Ru(0001) surface step *Ru(acac)2 + *O → *Ru(CH₃C(O)CHC(CH₂)O)(acac) + *OH, acac: acetylacetonate | optB88-vdW//rev-vdW-DF2 (remark: the same calculation in rev-vdW-DF2 missed its lab check) | barrier height from the separately adsorbed reactants 1.22 eV
amorphous HfO2 with 6.7 OH per nm², Cl atom (bonded to Zr, and to Hf of the surface; Cl-Zr 2.57 Å, Cl-surface Hf 2.62 Å) of intact adsorbed ZrCl4, coverage 0.84 per nm² | r2SCAN on r2SCAN+rVV10 geometries (remark: one small patch, and a learned potential made the glass; a bond of the surface opens) | ground-state QTAIM charge of Cl -0.68 e | final-state Bader charge of Cl, including the core-hole charge 0.03 e | increase in the adsorbate's Bader electron population with the core hole (an overestimate of the charge transfer) 0.20
(101) facet of SiO₂ (α-cristobalite) terminated by NH₂ at an areal density of 4.9 nm⁻², band of the antisymmetric Si-C stretch of CH3 bonded to Si (mixed with the rock of CH3 bonded to Si; motion of the slab's own bonds; the lower in wavenumber of 2 such; one mode per cell) at the reacting site after the step N-H* + SiMe3(NMe2) → N-SiMe3* + HNMe2, cell covering 1.6 square nanometres | PBEsol (remark: such values missed their lab check in r2SCAN+rVV10; one of several forms of this termination; the product may have lower forms; less sure, as it couples to atoms that were held) | harmonic wavenumber 667 cm^-1
O substituting for N at the 180° domain wall on (21-30) in wurtzite AlN, IDB*, 1 kink/2½ cells, kinks shift with the DW step, ε_biaxial = +4% ⊥ polar axis, q = +1, 1 defect/83 Å² of DW | LDA on r2SCAN+rVV10 geometries (remark: not checked against measurements; uncorrected for its images' field, which can attract the wall) | defect binding energy at the domain wall, where positive values favour binding 0.098 eV | abs(E_domain 1 − E_domain 2) of the defect 0.001 eV
a free-standing (100) film of 8 cation layers cut from rock salt (Fm-3m) MgO, 2×2 cell, with 2 × (O replaced by NH) on each face per 35 Å² cell | r2SCAN+rVV10 (remark: not checked against measurements) | layer-averaged cation Bader charge (cation layer 1 from the surface, mean of top and bottom) 1.65 e | layer-averaged cation Bader charge (cation layer 2 from the surface, mean of top and bottom) 1.67 e | layer-averaged cation Bader charge (cation layer 3 from the surface, mean of top and bottom) 1.67 e | layer-averaged cation Bader charge (cation layer 4 from the surface, mean of top and bottom) 1.67 e
the gas-phase dissociative ionization e⁻ + HfCpCl3 → HfCpCl2⁺ + Cl + 2 e⁻ | ωB97M-V//ωB97X-D3(BJ) (remark: not checked against measurements) | thermochemical threshold at 0 K 11.78 eV
the reaction CH2CH* → C2H2* + H* on Mo/N-terminated β-Mo2N(001) | rev-vdW-DF2 (remark: this method missed its lab check) | forward activation barrier from the adsorbed reactant 0.36 eV
SiBr₂CH₃ adsorbed on the Si-terminated HfSi(210) surface (b < c < a) | rev-vdW-DF2 | shortest Si–Hf bond length between adsorbate and surface 2.62 Å | shortest Br–Hf bond length between adsorbate and surface 2.75 Å | d(C–H) in the adsorbate 1.10 Å | d(C–Si) in the adsorbate 1.89 Å | longest intra-adsorbate Si-Br bond length 2.51 Å